DFT results

- Rb₃Nb(O₂)₄ in #121: HSE06 hybrid DFT calculated minimum direct band gap 4.84 eV
- WMoO6 in Amm2, (011) surface: r2SCAN meta-GGA E_surf 0.42 J m⁻²